Calculated properties

Q: What does scalar-relativistic CCSD(T) give for an isolated Ga⁰–Zr⁰ atom pair (lowest electronic state found, relative to the separate atoms) (remark: not checked against measurements)?
A: The potential energy of interaction with the atoms 0.4 Å apart is 3728.2 eV, the potential energy of interaction with the atoms 0.45 Å apart is 2656.6 eV, the potential energy of interaction with the atoms 0.5 Å apart is 1956.1 eV, the potential energy of interaction with the atoms 0.6 Å apart is 1070.4 eV, the potential energy of interaction with the atoms 0.7 Å apart is 590.5 eV and the potential energy of interaction with the atoms 0.8 Å apart is 348.4 eV.

Q: What does scalar-relativistic ωB97M-V give for an isolated Be⁰–Mg⁰ atom pair (lowest electronic state found, relative to the separate atoms) (remark: not checked against measurements)?
A: The potential energy of interaction with the atoms 0.05 Å apart is 9946.2 eV, the potential energy of interaction with the atoms 0.07 Å apart is 6379.7 eV, the potential energy of interaction with the atoms 0.1 Å apart is 3828.2 eV, the potential energy of interaction with the atoms 0.125 Å apart is 2698.7 eV, the potential energy of interaction with the atoms 0.15 Å apart is 1987.6 eV and the potential energy of interaction with the atoms 0.2 Å apart is 1186.7 eV.

Task: estimate the scalar-relativistic r2SCAN result for an isolated Ge⁰–Ir⁰ atom pair (lowest electronic state found, relative to the separate atoms) (remark: not checked against measurements; lacks spin-orbit coupling, which matters here).
Answer: potential energy of interaction with the atoms 1 Å apart 186.4 eV, potential energy of interaction with the atoms 1.1 Å apart 116.1 eV, potential energy of interaction with the atoms 1.2 Å apart 71.21 eV, potential energy of interaction with the atoms 1.3 Å apart 42.98 eV, potential energy of interaction with the atoms 1.4 Å apart 25.02 eV and potential energy of interaction with the atoms 1.5 Å apart 13.54 eV

Task: estimate the scalar-relativistic Hartree-Fock result for an isolated Se⁰–Ru⁰ atom pair (lowest electronic state found, relative to the separate atoms) (remark: not checked against measurements).
Answer: potential energy of interaction with the atoms 0.7 Å apart 702.9 eV, potential energy of interaction with the atoms 0.8 Å apart 435.8 eV, potential energy of interaction with the atoms 0.9 Å apart 276.6 eV, potential energy of interaction with the atoms 1 Å apart 176.5 eV, potential energy of interaction with the atoms 1.1 Å apart 111.8 eV and potential energy of interaction with the atoms 1.2 Å apart 70.91 eV

Q: What does scalar-relativistic ωB97M-V give for an isolated Rb⁰–Hg⁰ atom pair (lowest electronic state found, relative to the separate atoms) (remark: not checked against measurements)?
A: The potential energy of interaction with the atoms 0.35 Å apart is 10074.4 eV, the potential energy of interaction with the atoms 0.4 Å apart is 6955.3 eV, the potential energy of interaction with the atoms 0.45 Å apart is 4896.6 eV, the potential energy of interaction with the atoms 0.5 Å apart is 3482.5 eV, the potential energy of interaction with the atoms 0.6 Å apart is 1882.3 eV and the potential energy of interaction with the atoms 0.7 Å apart is 1102.1 eV.

Task: estimate the scalar-relativistic r2SCAN result for an isolated Sc⁰–Ti⁰ atom pair (lowest electronic state found, relative to the separate atoms) (remark: not checked against measurements).
Answer: potential energy of interaction with the atoms 0.5 Å apart 920.5 eV, potential energy of interaction with the atoms 0.6 Å apart 537.2 eV and potential energy of interaction with the atoms 0.7 Å apart 305.2 eV

Q: What does scalar-relativistic CCSD(T) give for an isolated pair of neutral Al and Br atoms (lowest electronic state found, relative to the separate atoms) (remark: not checked against measurements)?
A: The potential energy of interaction with the atoms 0.5 Å apart is 940.4 eV, the potential energy of interaction with the atoms 0.6 Å apart is 542.0 eV, the potential energy of interaction with the atoms 0.7 Å apart is 314.7 eV, the potential energy of interaction with the atoms 0.8 Å apart is 192.8 eV, the potential energy of interaction with the atoms 0.9 Å apart is 124.8 eV and the potential energy of interaction with the atoms 1 Å apart is 83.73 eV.

Task: estimate the scalar-relativistic MP2 result for an isolated pair of neutral Si and Zr atoms (lowest electronic state found, relative to the separate atoms) (remark: not checked against measurements).
Answer: potential energy of interaction with the atoms 2 Å apart -1.595 eV and potential energy of interaction with the atoms 2.2 Å apart -3.059 eV

Task: estimate the scalar-relativistic PBE0 result for an isolated Kr⁰–Rb⁰ atom pair (lowest electronic state found, relative to the separate atoms) (remark: not checked against measurements).
Answer: potential energy of interaction with the atoms 0.3 Å apart 8494.6 eV, potential energy of interaction with the atoms 0.35 Å apart 5748.7 eV, potential energy of interaction with the atoms 0.4 Å apart 3980.4 eV, potential energy of interaction with the atoms 0.45 Å apart 2866.3 eV, potential energy of interaction with the atoms 0.5 Å apart 2143.1 eV and potential energy of interaction with the atoms 0.6 Å apart 1163.9 eV

Task: estimate the scalar-relativistic ωB97M-V result for an isolated C⁰–Cu⁰ atom pair (lowest electronic state found, relative to the separate atoms) (remark: not checked against measurements).
Answer: potential energy of interaction with the atoms 0.4 Å apart 704.2 eV, potential energy of interaction with the atoms 0.45 Å apart 508.4 eV, potential energy of interaction with the atoms 0.5 Å apart 363.2 eV, potential energy of interaction with the atoms 0.6 Å apart 187.8 eV, potential energy of interaction with the atoms 0.7 Å apart 102.1 eV and potential energy of interaction with the atoms 0.8 Å apart 58.24 eV

Q: What does scalar-relativistic MP2 give for an isolated In⁰–Pt⁰ atom pair (lowest electronic state found, relative to the separate atoms) (remark: not checked against measurements; lacks spin-orbit coupling, which matters here)?
A: The potential energy of interaction with the atoms 1.8 Å apart is 4.431 eV, the potential energy of interaction with the atoms 2 Å apart is -1.245 eV and the potential energy of interaction with the atoms 2.2 Å apart is -3.190 eV.

Q: What does scalar-relativistic PBE0 give for an isolated pair of neutral O and Hg atoms (lowest electronic state found, relative to the separate atoms) (remark: not checked against measurements)?
A: The potential energy of interaction with the atoms 0.5 Å apart is 988.5 eV, the potential energy of interaction with the atoms 0.6 Å apart is 543.8 eV, the potential energy of interaction with the atoms 0.7 Å apart is 310.9 eV, the potential energy of interaction with the atoms 0.8 Å apart is 184.3 eV, the potential energy of interaction with the atoms 0.9 Å apart is 111.7 eV and the potential energy of interaction with the atoms 1 Å apart is 67.92 eV.

Task: estimate the scalar-relativistic Hartree-Fock result for an isolated Mo⁰–In⁰ atom pair (lowest electronic state found, relative to the separate atoms) (remark: not checked against measurements).
Answer: potential energy of interaction with the atoms 2.4 Å apart 1.133 eV and potential energy of interaction with the atoms 2.6 Å apart 0.365 eV

Q: What does scalar-relativistic PBE0 give for an isolated K⁰–W⁰ atom pair (lowest electronic state found, relative to the separate atoms) (remark: not checked against measurements)?
A: The potential energy of interaction with the atoms 0.7 Å apart is 607.7 eV, the potential energy of interaction with the atoms 0.8 Å apart is 367.1 eV and the potential energy of interaction with the atoms 0.9 Å apart is 226.7 eV.

Q: What does scalar-relativistic MP2 give for an isolated pair of neutral Sc and Zr atoms (lowest electronic state found, relative to the separate atoms) (remark: not checked against measurements; far from CCSD(T), as second order isn't enough)?
A: The potential energy of interaction with the atoms 1.5 Å apart is 11.21 eV and the potential energy of interaction with the atoms 1.6 Å apart is 5.939 eV.

Q: What does scalar-relativistic CCSD(T) give for an isolated Pd⁰–Lu⁰ atom pair (lowest electronic state found, relative to the separate atoms) (remark: not checked against measurements)?
A: The potential energy of interaction with the atoms 1.4 Å apart is 29.87 eV, the potential energy of interaction with the atoms 1.5 Å apart is 17.13 eV, the potential energy of interaction with the atoms 1.6 Å apart is 9.056 eV, the potential energy of interaction with the atoms 1.8 Å apart is 0.823 eV, the potential energy of interaction with the atoms 2 Å apart is -2.261 eV and the potential energy of interaction with the atoms 2.2 Å apart is -3.227 eV.